Simulation summary

C15 UAl2 (+2% uniaxial strain along [001]) was studied in CHGNet 0.3.0 (machine-learned potential), where its strain energy Es equals 0.594 meV atom⁻¹ and its uniaxial stress σ (positive in tension) equals 0.554 GPa. tetragonal Fe5Si7 (I4mm, tetragonal) (-1% biaxial strain in the (001) plane) was studied in r²SCAN (remark: doubtful), where its strain energy Es equals 3.043 meV atom⁻¹ and its mean in-plane stress (negative in compression) equals -3.971 GPa. A15 V3Sn (-1% biaxial strain in the (111) plane) was studied in r²SCAN, where its strain energy Es equals 1.334 meV atom⁻¹ and its mean in-plane stress (negative in compression) equals -1.000 GPa. Within GFN1-xTB (tight binding), Ru (+2.25% shear strain between [1-100] and [0001]) is found to have a strain energy Es of 3.095 meV atom⁻¹ and a shear stress τ of 3.034 GPa. C15 ZrCr2 (+3% biaxial strain in the (111) plane) was studied in PET-OMAD-S (machine-learned potential), where its strain energy Es equals 12.44 meV atom⁻¹ and its mean in-plane stress (negative in compression) equals 4.994 GPa. trigonal La2GeBr2 (P-3m1, trigonal) (+3.38% shear strain between [1-100] and [11-20]) was studied in rev-vdW-DF2, where its strain energy Es equals 2.547 meV atom⁻¹ and its shear stress τ equals 0.731 GPa. AlIn2GaP3Sb (Pm) (-0.8% biaxial strain in the (001) plane) was studied in SevenNet-l3i5 (machine-learned potential), where its strain energy Es equals 1.312 meV atom⁻¹ and its mean in-plane stress (negative in compression) equals -1.038 GPa. tetragonal Li10Zn4O9 (P42/nmc, tetragonal) (+1% biaxial strain in the (001) plane) was studied in PET-OMat-S (machine-learned potential), where its strain energy Es equals 1.114 meV atom⁻¹ and its mean in-plane stress (negative in compression) equals 1.798 GPa. BaZrO3 (I4/mcm) (+2.25% shear strain between [100] and [001]) was studied in PET-OMat-S (machine-learned potential) (remark: doubtful), where its strain energy Es equals 2.025 meV atom⁻¹ and its shear stress τ equals 1.885 GPa. Within SG4, stannite Cu2ZnSnSe4 (+2.25% shear strain between [110] and [001]) is found to have a strain energy Es of 1.184 meV atom⁻¹ and a shear stress τ of 0.746 GPa. orthorhombic Au6InSb (Pmm2, orthorhombic) (+1.5% uniaxial strain along [100]) was studied in GGA-PBEsol, where its strain energy Es equals 0.606 meV atom⁻¹ and its uniaxial stress σ (positive in tension) equals 0.970 GPa. Within PET-OMat-S (machine-learned potential), TiPt8 (I4/mmm) (-0.5% uniaxial strain along [001]) is found to have a strain energy Es of 0.144 meV atom⁻¹ and a uniaxial stress σ (positive in tension) of -0.612 GPa. trigonal Hg3SSe2 (P3m1, trigonal) (+1% uniaxial strain along [0001]) was studied in r²SCAN, where its strain energy Es equals 0.527 meV atom⁻¹ and its uniaxial stress σ (positive in tension) equals 0.603 GPa. monoclinic BaCF (C2/m, monoclinic) (+4.5% shear strain between [100] and [010]) was studied in r²SCAN, where its strain energy Es equals 2.903 meV atom⁻¹ and its shear stress τ equals 0.948 GPa. Within PET-OMat-S (machine-learned potential), tetragonal Mn2CoAl3 (P4/mmm, tetragonal) (-1.5% biaxial strain in the (001) plane) is found to have a strain energy Es of 4.749 meV atom⁻¹ and a mean in-plane stress (negative in compression) of -4.118 GPa. Within GGA-PBEsol, monoclinic Ga2Sc3N5 (C2/m, monoclinic) (+3% biaxial strain in the (010) plane, other dimensions held) (remark: doubtful: two programs disagree under PBEsol) is found to have a strain energy Es of 26.47 meV atom⁻¹.